## InGaZnO₄ (amorphous, quench rate = 270 K/ps), In atom (bonded to 5 O; 3.39 Å from the defect) at an O vacancy holding one H (charge +1; as H on metal; the missing O was bonded to 1 In, 1 Ga and 2 Zn; nearest metals Zn at 1.6 Å, In at 2.2 Å, Zn at 2.6 Å, Ga at 3.1 Å and In at 3.4 Å)
r²SCAN results
remark: such values missed their lab check, which had only other elements; a learned potential made the glass; includes a lasting rearrangement of the glass; the sign means little, as η is near 1
¹¹⁵In quadrupolar coupling constant C_Q: -118 MHz
asymmetry ηQ of the quadrupole coupling tensor: 0.91